Simulation summary

- bare Pt(111), ordered monolayer of the phosphonic acid C12H27O3P (R-PO(OH)2 → RPO3* + H2, R = dodecyl), 3.75 molecules per nm², 1 per cell: rev-vdW-DF2 (remark: this kind of calculation missed its lab check; such tilts were far too large) chain tilt angle from the surface normal 48 deg